Simulation summary

Task: estimate the harmonic transition-state theory on rev-vdW-DF2 result for the reaction Ru(Me-amd)2(CO)2* → Ru(Me-amd)2(CO)* + CO* on Ru(10-15) precovered with 10.6 B per nm² (1.69 nm² cell, Me-amd: N,N'-dimethylacetamidinate) (remark: this method missed its lab check on clean surfaces' barriers; the barrier may be far too high, as the path may not begin at the reactant's lowest pose; the saddle has no imaginary mode on a rigid slab; the surface itself rearranges; the search may have missed a lower arrangement of the layer; may be too fast, as any rise to the separated fragments isn't counted).
Answer: log10 of the reaction probability per collision from the gas (300 °C) 0.0

Q: What does DD-PBE0 give for vacant O site in amorphous In–Hf oxide (In:Hf = 5:1) (remark: a learned potential made the glass; leaves out levels buried in the valence band; some of its traps are shallow in r2SCAN, and may ionise in a larger cell)?
A: The standard deviation over sites of the filled Kohn-Sham defect level (charge 0) is 0.46 eV.

Q: What does GGA-PBEsol give for substitution of Si by Mn at the coincidence interface formed by the Si-terminated (111) surface of CoSi2 and the N-terminated (0001) surface of WC-type TaN (area per solute 0.86 nm², supercell with 7:12 surface cells, rotation angle 10.9°, in-plane strains in TaN of -2.2% and -2.2%) (remark: not checked against measurements; an idealized interface, with no sites tried inside the TaN; a lower structure may exist; the clean interface may be only metastable)?
A: The segregation energy from a substitutional site in bulk CoSi2 (negative if bound) (most stable site) is -0.59 eV.

Task: estimate the r2SCAN+rVV10 result for the reaction La-O + H2S → La-SH + H-O of one molecule with one La-O bond in a-La2Si2O7 (attack at La 9-fold coordinated by O, leaving O 3-fold coordinated by La at 95° and 138° to the reacting bond, one 2.64 Å bond chosen for low TS and product energies) (remark: this method missed its lab check on reaction energies; a learned potential made the glass; other bonds change too; the search is unsure in glasses with a metal; the attacked bond doesn't fully break).
Answer: reaction energy (from the free gas and the empty glass, negative if favourable) -1.21 eV